Simulation summary

Compound & Theory & Remark & Result \\
\hline
W$_{2}$C(101) [Pbcn] deposited on La$_{2}$O$_{3}$(01-11) [P-3m1] & r²SCAN+rVV10 & this method failed a lab check: work of separation & separation work 1.99 J m⁻² \\
Rh(111) [Fm-3m] deposited on W$_{2}$C(010) [Pbcn] & r²SCAN+rVV10 & - & separation work 5.57 J m⁻²; shortest nearest-neighbor distance across the interface 2.06 Å; CPD 0.51 eV \\
ZrSiO$_{4}$(100) [I4$_{1}$/amd] deposited on HfSiO$_{4}$(100) [I4$_{1}$/amd] & r²SCAN+rVV10 & - & separation work 2.65 J m⁻²; shortest nearest-neighbor distance across the interface 2.11 Å; interface dipole potential -0.24 eV \\
GaSb(100) [F-43m] deposited on YInO$_{3}$(10-10) [P6$_{3}$cm] & r²SCAN+rVV10 & - & separation work 1.21 J m⁻²; shortest nearest-neighbor distance across the interface 1.89 Å; interface dipole potential 1.31 eV \\
La2Si2O7(100)/Ag2BaSnSe4(010) & r²SCAN+rVV10 & - & separation work 0.43 J m⁻²; shortest nearest-neighbor distance across the interface 2.63 Å; interface dipole potential -1.69 eV \\
TaN(10-11) [P-62m] deposited on TiRe(110) [Pm-3m] & r²SCAN+rVV10 & - & separation work 4.20 J m⁻²; shortest nearest-neighbor distance across the interface 2.00 Å; CPD -0.68 eV \\
ZnO(10-10) [P6$_{3}$mc] deposited on LiTa$_{3}$O$_{8}$(010) [C2/c] & r²SCAN+rVV10 & - & separation work 2.07 J m⁻²; shortest nearest-neighbor distance across the interface 1.98 Å; interface dipole potential -0.49 eV \\
Os(0001) on TaN-ended Ta2N(10−11) (ε-Fe2N structure) & r²SCAN+rVV10 & - & ideal work of separation (W$_{sep}$) 3.59 J m⁻²; W$_{adh}$ (upper limit 2 × metal surface energy) 3.59 J m⁻²; equilibrium wetting angle θ$_{eq}$ 91 °; equilibrium interfacial distance d$_{0}$ 2.09 Å \\